Within DD-RSH-CAM, the Li_Mo defect in rhombohedral molybdenum(IV) sulfide is found to have a Li–S nearest-neighbour bond length for charge 0 of 2.47 Å, an off-centre displacement of the Li atom at charge 0 of 0.06 Å, a Li–S nearest-neighbour bond length for charge -1 of 2.47 Å, an off-centre displacement of the Li atom at charge -1 of 0.02 Å, a Li–S nearest-neighbour bond length for charge -2 of 2.46 Å and an off-centre displacement of the Li atom at charge -2 of 0.04 Å.
Within DD-RSH-CAM, the Li_Ge defect in Ge₄Se₃S (P1̄, #2) (an ordered alloy, on the 2i site with 1 S + 2 Se neighbours at a mean 2.53 Å) is found to have a Li–S nearest-neighbour bond length for charge -1 of 2.39 Å and an off-centre displacement of the Li atom at charge -1 of 0.26 Å.